First-principles data

Crystal  Symmetry  Theory  Result
Sc5ZrCu4  P4/mmm, no. 123  r2SCAN  Sc–Cu nearest-neighbor distance 2.79 Å; closest Zr–Zr contact distance 3.23 Å
scandium phosphate (ScPO4)  P6_422, no. 181  r2SCAN  P–O nearest-neighbor distance 1.53 Å; Sc–O nearest-neighbor distance 1.96 Å